Calculated properties

At the r2SCAN meta-GGA level, HfTcSb in I4/mmm, tetragonal shows a magnetization M of 0.0 μ_B/atom. At the r2SCAN meta-GGA level, Cu2Ga2O5 in P-1, triclinic shows a magnetization M of 0.0 μ_B/atom. According to r²SCAN+U, Ti5V6O16 in R-3m, rhombohedral (remark: the magnetic order is undecided) has a magnetization M of 0.1 μ_B/atom. According to r2SCAN meta-GGA, Na3BO3 in P63/m has a magnetization M of 0.0 μ_B/atom. According to r2SCAN meta-GGA, Sc2Ir in I4/mcm, tetragonal has a magnetization M of 0.0 μ_B/atom. At the r2SCAN meta-GGA level, Ca2Bi2(AsO4)(PO4)2Cl in P1, triclinic shows a magnetization M of 0.0 μ_B/atom. At the r²SCAN+rVV10 level, Cr2Mo2Te5 in P-1, triclinic (remark: the magnetic order is undecided) shows a magnetization M of 0.8 μ_B/atom. At the r²SCAN+rVV10 level, Mg2HgO3 in P3m1, trigonal shows a magnetization M of 0.0 μ_B/atom. At the r2SCAN meta-GGA level, Na2CoSn5 in I-42d, tetragonal shows a magnetization M of 0.0 μ_B/atom. At the r2SCAN meta-GGA level, CrSi3 in Pnma, orthorhombic shows a magnetization M of 0.0 μ_B/atom. At the r²SCAN+U level, CrF3 in Imma, orthorhombic shows a magnetization M of 0.0 μ_B/atom. At the r²SCAN+rVV10 level, NiScSe in P3 (remark: the magnetic order is undecided) shows a magnetization M of 0.2 μ_B/atom. According to r²SCAN+U, CaY2NiO5 in Pnma, orthorhombic has a magnetization M of 0.0 μ_B/atom. At the r²SCAN+rVV10 level, Bi3GaTe6 in P21/m, monoclinic shows a magnetization M of 0.0 μ_B/atom. At the r2SCAN meta-GGA level, Zr4TaWTc4C5 in P4mm shows a magnetization M of 0.0 μ_B/atom. According to r²SCAN+U, BaMnTaO5 in P4/mmm, tetragonal has a magnetization M of 0.0 μ_B/atom.